Q: What does r²SCAN+rVV10 give for praseodymium indium chloride (PrIn2Cl5) in Pnma (remark: without LO-TO splitting)?
A: The maximum zone-center phonon frequency (no LO-TO splitting) is 247 cm-1.

Task: estimate the r²SCAN result for CuMnSnS$_{4}$ in Imma (300 K).
Answer: 100 × F$_{cubic}$/F$_{harmonic}$ at classical thermal displacements 20, percent of heat-carrying phonon scattering due to four-phonon processes 7 and percentage of κ$_{lat}$ carried by phonon coherences 5

Q: What does HSE06 give for strontium carbonate in P2$_{1}$/m?
A: The electronic part of the relative permittivity (ε$_{el}$) is 2.56, the RI is 1.60, the optical anisotropy Δn is 0.171, the below-gap reflectance is 0.053 and the optical polarizability is 5.43 Å³ per formula unit.
Measurements on SrCO3 (aragonite type, Pnma) find a refractive index of 1.62 (average over the principal directions). Measurements on SrCO3 (strontianite, Pnma) find a size of the birefringence of 0.15 (single crystal, at 589 nm).

Task: estimate the r²SCAN and r²SCAN+rVV10 result for NaSbF4 in P21/c.
Answer: ε(0) 6.7

Q: What does r²SCAN give for HfZrO4 in P-4m2?
A: The temperature coefficient of the conduction band edge at 300 K (fixed lattice) is -0.05 meV/K, the zero-point renormalization of the conduction band minimum at fixed lattice parameters is -181 meV and the electron–phonon renormalisation of the conduction band minimum at 300 K with fixed lattice parameters is -179 meV.

Q: What does HSE06+SOC give for sodium diselenide in P6$_{3}$/mmc?
A: The thermopower S (undoped, T = 900 K) is -400 μV/K.

Task: estimate the r²SCAN+SOC result for electrons in K2TiSi6O15 in P-1 (remark: The electrons are so heavy that they may hop rather than move in bands, which the calculation assumes).
Answer: absolute Seebeck coefficient S(T = 900 K) at doping level N = 1e+18 cm⁻³ -817 μV/K, absolute Seebeck coefficient S(T = 900 K) at doping level N = 1e+19 cm⁻³ -619 μV/K, absolute Seebeck coefficient S(T = 900 K) at doping level N = 1e+20 cm⁻³ -420 μV/K and absolute Seebeck coefficient S(T = 900 K) at doping level N = 1e+21 cm⁻³ -220 μV/K

Q: What does r²SCAN give for Gd$_{3}$Sb$_{5}$O$_{12}$ in I-43m?
A: The highest phonon frequency ω$_{max}$ is 705 cm-1, the maximum longitudinal phonon frequency at the Gamma point is 690 cm-1, the centroid of the phonon DOS is 301 cm-1, the first-moment Debye temperature is 578 K, the width of the widest forbidden frequency range between phonon bands is 16 cm-1 and the E$_{ZPE}$ is 56.0 meV/atom.